We ran PBEsol on HfZr₂Fe₉ in R-3m, No. 166 and found that its volume is 13 Å³/atom.

We ran PBEsol on neutral V_Ni in Ir₃NiSi₂ in P-4m2, No. 115 (24-atom cell, μ_i = μ_i(pure element)) and found that its E_f is 1.7 eV.

When Ca substituting for Ru in RuO2 in P42/mnm (1 in 8) is calculated with r²SCAN, the substitution energy is -3.0 eV.

When the (110) surface of NpCl4 in I41/amd (17.4 Å film) is calculated with PBEsol (remark: doubtful), the workfunction is 6.3 eV.

When the Mn₃Co₅Ni₂ (110) surface in P4/mmm, No. 123 (5.2-Å-thick slab) is calculated with BEEF-vdW (remark: not the ground state; doubtful: it includes the strain energy of another functional's geometry), the surface energy γ is 2.0 J/m2.

We ran HSE06 on MgBeSe₂ in Cm, No. 8 and found that its unit cell dimension a is 12.89 Å, its b-axis length is 3.867 Å, its unit-cell parameter c is 6.924 Å, its mass density is 3.727 g/cm^3, its mean NN distance is 2.321 Å and its cell angle beta (conventional cell) is 98.97 °.

When neutral V_Al (site 2 of 2) in TiAl₂ in P6₃/mmc, No. 194 (cell size N_atoms = 36) is calculated with HSEsol, the density of states N(E) averaged over approximately E_F ± 0.4 eV is 0.448 states/eV per atom.

We ran HSE06 on the Hf₂TaC₂N (11-20) surface in P3m1, No. 156 (6.4-Å-thick slab) and found that its workfunction is 3.4 eV.

We ran r²SCAN on a neutral Ge-on-Ag antisite (site 1 of 2) in Ag2GaGeTe4 in I-4 (32-atom cell, from the pure elements) and found that its E_f is 1.4 eV.

We ran r²SCAN on Si_Al (site 3 of 4) in Ca₃YAl₈ in P3m1, No. 156 (1/24 substitution) and found that its density of states N(E) averaged over approximately E_F ± 0.4 eV is 0.482 states/eV per atom.

We ran rVV10 on the CuBiS₂ (11-20) surface in R-3m, No. 166 (8.3-Å-thick slab) (remark: doubtful: it includes the strain energy of another functional's geometry) and found that its surface energy γ is 0.4 J/m2.

When P_Si (site 3 of 4) in Ge₅Si₂ in Cm, No. 8 (1/12 substitution) is calculated with r²SCAN, the unit cell dimension a is 6.870 Å, the b-axis length is 3.962 Å, the unit-cell parameter c is 22.66 Å, the mean dopant-site bond length (CN = 4) is 2.398 Å and the atomic volume change ΔΩ/Ω_0 is -0.172 %.

When the Ti₃MoNi₂ (110) surface in P4/mmm, No. 123 (4.4-Å-thick slab) is calculated with PET-OMat-S (machine-learned potential), the surface energy γ is 1.9 J/m2.

When Ba₂AgPd₃Zn₄ in C222, No. 21 is calculated with PBEsol, the polycrystalline transverse sound velocity is 1.274 km/s and the θ_D from the mean sound velocity is 156.5 K.

We ran optPBE-vdW on PtCuZn₃ in C2/c, No. 15 and found that its density of states N(E) averaged over approximately E_F ± 0.2 eV is 0.302 states/eV per atom.

When the ScIn₂N₃ (010) surface in Immm, No. 71 (7.0-Å-thick slab) is calculated with HSE06, the surface energy γ is 1.0 J/m2.

When Ca₈Zn₆CdIn in Cmmm, No. 65 is calculated with r²SCAN, the volume is 25 Å³/atom.

When the MgRhSi₂ (010) surface in Cmcm, No. 63 (17.9-Å-thick slab) is calculated with HSE12s (remark: doubtful: it includes the strain energy of another functional's geometry), the surface energy γ is 1.2 J/m2.

When As_Si (site 1 of 2) in CaLaAgSi₃ in Fmmm, No. 69 (1/12 substitution) is calculated with PET-OMat-S (machine-learned potential), the substitution energy is -0.1 eV.

We ran PBEsol on a neutral Al vacancy in Ga3AlN4 in I-42m (32-atom cell) and found that its average displacement of first-nearest-neighbor atoms away from the defect site is 0.282 Å and its greatest distance moved by any host atom is 0.285 Å.

When CrPSe₄ in P-1, No. 2 is calculated with PBEsol+DMFT, the largest long-lived d-shell local moment in the paramagnetic state is 3.261 μB and the maximum equal-time d-shell moment is 3.457 μB.

We ran r2SCAN+SOC on the LuAgTe₂ (100) surface in P-42₁m, No. 113 (13.7-Å-thick slab) and found that its calculated minimum direct energy gap is 1.112 eV.

We ran r²SCAN on neutral V_O (3-fold site) in SrTa₂Nb₂O₆ in P4/mmm, No. 123 (cell size N_atoms = 33) and found that its average displacement of first-nearest-neighbor atoms away from the defect site is -0.049 Å and its greatest distance moved by any host atom is 0.099 Å.

When niobium oxydibromide (NbOBr₂) in C2, No. 5 is calculated with r2SCAN+D3(BJ), the enthalpy of formation is -1.9 eV atom⁻¹.

We ran HSE12s on the pyrite-type plumbic oxide (110) surface (3.8-Å-thick slab) (remark: doubtful: it includes the strain energy of another functional's geometry) and found that its surface energy γ is 0.7 J/m2.

When a 2D form of ZrSnS₄ in P2₁/m, No. 11 (2 ML) is calculated with HISS, the EA is 5.2 eV.

We ran HISS on the KInS (001) surface in Cmcm, No. 63 (6.0-Å-thick slab) and found that its calculated minimum direct energy gap is 2.296 eV.

When Hf₄FePt in P4/mcc, No. 124 is calculated with r²SCAN, the density of states N(E) averaged over approximately E_F ± 0.4 eV is 0.937 states/eV per atom.

When Sb_Sn (site 3 of 3) in Mg₆Sn₅Bi in C2/m, No. 12 (1/10 substitution) is calculated with LDA, the density of states N(E) averaged over approximately E_F ± 0.4 eV is 0.435 states/eV per atom.

When the (10-11) surface of Fe2CoNi2 in R-3m (8.6 Å film) is calculated with PET-OMat-S (machine-learned potential), the surface energy γ is 2.4 J/m2.

When the (10-10) surface of YPtNi in P-62m (17.6 Å film) is calculated with TM, the workfunction is 3.4 eV.

When neutral V_Zr in ZrTa₃C₄ in I4/mmm, No. 139 (cell size N_atoms = 32) is calculated with r²SCAN, the average displacement of first-nearest-neighbor atoms away from the defect site is -0.001 Å and the greatest distance moved by any host atom is 0.111 Å.